First-principles data

With DFT-r2SCAN, we obtain for a H-on-O substitution in α-Al₂O₃ in R-3c, No. 167 (charge -2, 1 unpaired electron, H relaxed off the site, like an interstitial beside a vacancy) an on-site spring constant k_min of hydrogen in the most compliant direction of 3.9 eV/Å², an intermediate principal value of the onsite force-constant tensor Φii of the hydrogen atom of 7.9 eV/Å² and a largest eigenvalue of the on-site force-constant matrix of H of 10.9 eV/Å².